DFT results

Within SevenNet-l3i5 (machine-learned potential), ordered In0.5AlGa0.5O3 (space group R3) is found to have a bulk modulus B of 196 GPa.
Within revPBE, LiFeAs (space group P4/nmm) is found to have an electronic density of states near the Fermi level (within about 0.2 eV) of 0.580 states/eV per atom, a spin polarization P close to the Fermi level of -52.01 % and a largest on-site spin moment of 0.429 μ_B.